DFT results

## SrLaAgSeS$_2$ (space group Cmcm)
r²SCAN+rVV10 results
conduction-band effective mass: 1.10 m0

## SrCaHgPb (space group F$\bar{4}$3m)
r²SCAN results
conduction-band effective mass: 0.12 m0

## 2H-barium cobaltite (space group P6$_3$/mmc)
r²SCAN+U results
conduction-band effective mass: 19.00 m0

## C$_7$H$_9$LiO$_9$S (space group P$\bar{1}$)
r²SCAN+rVV10 results
conduction-band effective mass: 7.40 m0